When Cs4CdBi2 (R-3m, No. 166) is calculated with r²SCAN, the bulk modulus is 9 GPa.
When Na3Li2SrNbNiAs4 (Pm, No. 6) is calculated with r2SCAN+rVV10, the volume is 21.5 Å³/atom.
When K2MgTe2 (Cmc2_1, No. 36) is calculated with r2SCAN+rVV10, the volume is 36.7 Å³/atom.
When MgBe4S5 (P2_1, No. 4) is calculated with r2SCAN+rVV10, the volume is 15.8 Å³/atom.
When Sc2Zr2GeO6(BO3)2(011) surface (C2, No. 5) is calculated with r²SCAN, the surface energy is 1.20 J/m2.
We ran r²SCAN on ordered Hg0.5Cd0.5Te(211) surface (P2_13, No. 198) and found that its surface energy is 0.22 J/m2.
When Pt6Si5 (P21/m) is calculated with r²SCAN, the shear modulus is 78 GPa and the Young's modulus is 206 GPa.
We ran r2SCAN+rVV10 on Os2PoTe3 (R-3, No. 148) and found that its formation energy is -0.03 eV/atom.